First-principles data

According to a collision-limit estimate on r²SCAN-D4//PBE0-D3(BJ), the gas-phase reaction [Sn(NEt2)2]2 → 2 Sn(NEt2)2 (remark: not checked against measurements) has a log10 of the upper limit to the high-pressure-limit rate constant (s⁻¹) at 200 °C of 8.3, a log10 of the upper limit to the high-pressure-limit rate constant (s⁻¹) at 300 °C of 10.4 and a log10 of the upper limit to the high-pressure-limit rate constant (s⁻¹) at 400 °C of 11.9.
At the r²SCAN+rVV10 level, the reaction Hf(MeCp)2Me(OMe) → Hf(MeCp)2(OMe)* + Me* (Hf(MeCp)2Me(OMe) = methoxo(methyl)bis(methylcyclopentadienyl)hafnium) on a-TiO$_{2}$ (4.1 OH/nm²) (A = 1.46 nm² per cell) (remark: this method missed its lab check on barriers; a lower path may exist; one patch of a glass that a learned potential made; the saddle covers only part of the step) shows an energy barrier with respect to the adsorbed state of 0.98 eV and a TS energy relative to separated reactants of -0.65 eV.
At the PBE0-D3(BJ)//ωB97X-D3(BJ) level, gaseous W(CO)3(N2) (name: tricarbonyl(dinitrogen)tungsten) (remark: not checked against measurements) shows a vertical ionization energy of 8.11 eV, an AIE of 8.05 eV, a VEA of 1.74 eV, an AEA of 1.88 eV and a VDE of the anion of 2.35 eV.
At the r²SCAN-D4//ωB97X-D3(BJ) level, the gas-phase DEA reaction e⁻ + CI → C⁻ + I (remark: not checked against measurements) shows a minimum energy thermochemically required for the reaction at 0 K of 1.40 eV.
According to r²SCAN+rVV10, the reaction C2H5O* + H2 → EtOH + H* at a full inhibitor layer of ethanol (bound by EtOH + OH* → C2H5O* + H2O; 3.4 per nm²) on a-SiO$_{2}$ (4.1 OH/nm²) (A = 1.45 nm² per cell) (remark: one patch of a glass that a learned potential made; the slab has a lower form) has a H-Si distance of the bond formed in the reaction, in the product geometry of 1.47 Å.
At the RPBE//rev-vdW-DF2 level, atomic H coadsorbed with acetylacetonate on Ru(10$\bar{1}$5) (acac preadsorbed at 1.8 per nm²) (1.69 nm² cell, acac: acetylacetonate) (remark: the same calculation in rev-vdW-DF2 missed its lab check on clean surfaces; the clean surface's cell may differ in width) shows a change in E$_{ads}$ with respect to the pristine surface (positive = less strongly bound) of 0.06 eV.
At the r²SCAN+rVV10 level, a slab model of the orthorhombic Pca21 ZrO$_{2}$ (110) surface (free-standing, 12 cation layers) (polar axis along c, clean surfaces) (remark: not checked against measurements; the k-mesh can miss a band edge) shows a mean ionization potential (IP) of the top and bottom surfaces of 5.82 eV, an electron affinity referenced to the mean vacuum level of the two surfaces of 1.84 eV and a calculated VBM–CBM gap (counting any surface states) of 3.98 eV.
According to ωB97M-V/C-PCM//B3LYP-D4, the aqueous cleavage of the Si-Si bond of SiH3-SiH3 (a cluster model of silicon) by two HF (3 further explicit waters, etchant at 1 mol/L, its parts already together, direct path with no adduct) (remark: this method missed its lab check) has a free energy of activation ΔG$_{act}$ (25 °C, max. rise from reactants or any prior minimum) of 129.9 kJ mol⁻¹ and a decadic logarithm of the Eyring–Polanyi rate per bond in s⁻¹ at 25 °C with the pre-formed etchant complex at 1 mol dm⁻³ of -10.0.
At the r²SCAN level, V_O near the a-HfO$_{2}$/a-InGa$_{3}$Zn$_{2}$O$_{8}$ interface (site with 2 Ga and 1 Zn neighbors in amorphous InGa$_{3}$Zn$_{2}$O$_{8}$, 5.0 Å away from interface 1) (remark: one site in one model; includes a wider rearrangement of the stack; a lower structure may be missing; the same calculation in HSE06 missed its lab check) shows a defect effective U parameter centered on charge state +1 of -2.03 eV.
At the rev-vdW-DF2 level, the reaction Ta(N(CH3)2)4* → Ta(N(CH3)2)3* + N(CH3)2* on Si-terminated TaSi2(10-12) shows a breaking Ta-N bond distance at the TS of 3.03 Å, a magnitude of the TS imaginary frequency with the slab atoms held fixed of 182 cm-1, a q$_{Bader}$(ads) at the TS of -0.54 e and a ZPE correction to E$_{a}$,fwd of -0.02 eV.
At the r²SCAN+rVV10 level, initially bare α-Al2O3(0001), after replacing 5.1 O per nm² by 2 F each (1.37 nm² cell) (remark: from a provisional projection) shows an average Al-O back-bond ICOHP before surface modification (bonds that stay intact, surface Al that receives 1 added F) of -5.31 eV and a final-state average ICOHP of the unbroken back bonds to O of surface Al atoms having 1 added F neighbours of -5.18 eV.
At the HSE06 on r²SCAN geometries level, the perfect dislocation of pure screw character in silicon carbide (SiC) (F$\bar{4}$3m) (b = 1/2⟨110⟩, line direction ⟨110⟩, lowest-energy core found, periodic dislocation dipole, core separation 15 Å) (remark: not checked against measurements; a split core, whose energy depends on the cell; the lowest core is split in two, so its energy depends on the cell) shows a dislocation line energy (core + elastic) of 1.920 eV/Å.
According to HSE, a C vacancy near the interface of SiO2 on 4H-SiC(1-100) (on the 4H-SiC side, 5.6 Å from interface 1, site with 4 Si nearest neighbors) (remark: one site in one model) has a total spin magnetization in charge state -1 of 1 μB, a smallest Si-Si interatomic distance across the vacant site (charge state -1) of 2.48 Å and a largest local magnetic moment by Hirshfeld analysis, on Si, charge state -1 of 0.23 μB.
According to B2GP-PLYP-D3(BJ)//ωB97X-D3(BJ), the gas-phase ion-pair formation e⁻ + YCl3(C2H4) → YCl2(C2H4)⁺ + Cl⁻ + e⁻ (remark: not checked against measurements) has a minimum energy thermochemically required for the reaction at 0 K of 7.91 eV.
According to r²SCAN+rVV10, Sr-site-substituted SrTiO$_{3}$ in the perovskite structure (1 Ba per 4 f.u.) ((001) film at +2% biaxial strain, space group Pmm2, pseudocubic axes a ≤ b) (remark: not checked against measurements; functionals give different space groups; for one orientation of the dopants; omits the quantum motion that keeps real SrTiO3 non-polar; includes local shifts around the defects) has a mean polar displacement Δ_Ti along a of 0.127 Å, an average polar displacement of Ti along b of 0.127 Å and an average polar shift of Ti in the c direction of 0.000 Å.
According to r²SCAN-D4//ωB97X-D3(BJ), the gas-phase conversion of TaI$_{5}$ to Ta(NH$_{2}$NH)I$_{4}$ via protonolysis by N$_{2}$H$_{4}$ with release of HI (remark: the same calculation in ωB97M-V missed its lab check on activation energies) has a TS enthalpy at 298 K relative to separated reactants (singlet pathway, step 1 of 2) of -48.5 kJ mol⁻¹.